First-principles data

r2SCAN meta-GGA predicts that a Cs_K center in a sheet of KOsOCl4 (1-in-4 replacement) has a lattice constant a of 3.694 Å, a lattice constant b of 7.525 Å, a vertical distance between the top and bottom atoms of 3.378 Å, an average nearest-neighbor distance at the 8-coordinate dopant site of 3.345 Å and a relative change in area per atom of 3.434 %.
HSE12s predicts that a (010) slab of BaMg5Pt2 (#71) (thickness t = 4.1 Å) has a work function of 3.06 eV.
r2SCAN+rVV10 predicts that WMo2STe5 (#8) has a D_calc of 7.759 g/cm³, a mean distance to the closest neighbouring atom of 2.617 Å, a lattice constant a of 18.07 Å, a lattice constant b of 3.480 Å, a length of lattice vector c of 7.384 Å and an interaxial angle β in the conventional cell of 105.4 deg.
r2SCAN meta-GGA predicts that a (110) slab of VSnO4 (#109) (thickness t = 13.9 Å) has a net magnetic moment μ of 0.17 μB/atom.
HSE06 hybrid DFT gives a Co_Mo center in A15 Mo3Si (1-in-24 replacement) a ΔE_sub of 1.18 eV.
BLYP gives a Hg_Al center (next to 5 Al, 2 Rh and 2 Ti) in Ti2RhCuAl8 (#123) (1-in-16 replacement) (remark: doubtful: it includes the strain energy of another functional's geometry) a ΔE_sub of 0.35 eV.
sX-LDA gives MgPt4PdSb (#123) a density of electronic states g(E) within roughly 0.4 eV on either side of the Fermi level of 0.266 states/eV per atom.
r2SCAN meta-GGA predicts that a (001) slab of FeGeO3 clinopyroxene (thickness t = 10.0 Å) has an electron affinity χ of 4.48 eV.
DFT (PBEsol) predicts that Ga5PAs3Sb (#44) has an aggregate shear-wave velocity VS of 2.823 km/s and an elastic-constant Debye temperature TD of 326.9 K.
rVV10 gives a freestanding sheet of TaWS3Se (#6) (2 monolayers) a cleavage energy Ecl of 0.50 J m⁻².
MS0 gives a neutral O_i center in Nb4B2SnGe (#187) (vs. pure elements, 32 atoms/cell) (remark: doubtful: it includes the strain energy of another functional's geometry) a formation energy E_f of -1.35 eV.
HSE06 hybrid DFT gives a C_N center in LiCa2NSe (#123) (1-in-8 replacement) (remark: doubtful) a calculated widest band gap in the vicinity of the Fermi level of 0.768 eV.